Simulation summary

gaseous MgCl(SMe), name: chloro(methanethiolato)magnesium / ωB97X-D3(BJ) / zero-point vibrational energy (ZPVE) 1.103 eV / ω$_{min}$ (harmonic) 61 cm^-1 / highest vibrational frequency in the harmonic approximation 3164 cm^-1
gaseous AlCl2Br⁺, doublet, cation of: bromodichloroaluminium / ωB97X-D3(BJ) / zero-point vibrational energy (ZPVE) 0.115 eV
gaseous WSCl4, name: tetrachlorosulfidotungsten / ωB97X-D3(BJ) / zero-point vibrational energy (ZPVE) 0.204 eV / ω$_{min}$ (harmonic) 66 cm^-1 / highest vibrational frequency in the harmonic approximation 626 cm^-1
gaseous WCl5(NCMe), name: (acetonitrile)pentachlorotungsten / ωB97X-D3(BJ) / zero-point vibrational energy (ZPVE) 1.484 eV
gaseous SeMe(SH)⁺, doublet, cation of: methyl(sulfanyl)selenium / ωB97X-D3(BJ) / zero-point vibrational energy (ZPVE) 1.299 eV / ω$_{min}$ (harmonic) 96 cm^-1 / highest vibrational frequency in the harmonic approximation 3202 cm^-1
gaseous IrO2Br2, name: dibromodioxoiridium / ωB97X-D3(BJ) / zero-point vibrational energy (ZPVE) 0.197 eV / ω$_{min}$ (harmonic) 81 cm^-1 / highest vibrational frequency in the harmonic approximation 1014 cm^-1
gaseous Ta(NEt2)2, name: bis(diethylamido)tantalum / ωB97X-D3(BJ) / zero-point vibrational energy (ZPVE) 7.589 eV
gaseous IrF2Cl⁻, doublet, anion of: chlorodifluoroiridium / ωB97X-D3(BJ) (remark: a ground state's spin is unsure) / zero-point vibrational energy (ZPVE) 0.122 eV
gaseous Sn(NCO)4⁻, doublet, anion of: tetrakis(isocyanato)tin / ωB97X-D3(BJ) / zero-point vibrational energy (ZPVE) 1.402 eV
gaseous POF3, name: phosphoryl fluoride / ωB97X-D3(BJ) / zero-point vibrational energy (ZPVE) 0.396 eV / ω$_{min}$ (harmonic) 329 cm^-1 / highest vibrational frequency in the harmonic approximation 1437 cm^-1
gaseous In(OMe)2⁻, singlet, anion of: dimethoxoindium / ωB97X-D3(BJ) / zero-point vibrational energy (ZPVE) 2.180 eV
gaseous IrI⁺, quartet, cation of: iridium monoiodide / ωB97X-D3(BJ) (remark: the ion may have a lower form) / zero-point vibrational energy (ZPVE) 0.017 eV / vibrational frequency (harmonic) 276 cm^-1
gaseous CHF2CF2, name: 1,1,2,2-tetrafluoroethyl radical / ωB97X-D3(BJ) / zero-point vibrational energy (ZPVE) 0.900 eV / ω$_{min}$ (harmonic) 73 cm^-1 / highest vibrational frequency in the harmonic approximation 3130 cm^-1
gaseous VCl3(NHMe)⁺, singlet, cation of: trichloro(methylamido)vanadium / ωB97X-D3(BJ) (remark: the ion is at best metastable) / zero-point vibrational energy (ZPVE) 1.612 eV
gaseous GeH(GeH3), name: (germyl)hydridogermanium / ωB97X-D3(BJ) / zero-point vibrational energy (ZPVE) 0.793 eV / ω$_{min}$ (harmonic) 91 cm^-1 / highest vibrational frequency in the harmonic approximation 2158 cm^-1
gaseous c-C3F6O, name: hexafluoropropylene oxide / ωB97X-D3(BJ) / zero-point vibrational energy (ZPVE) 1.076 eV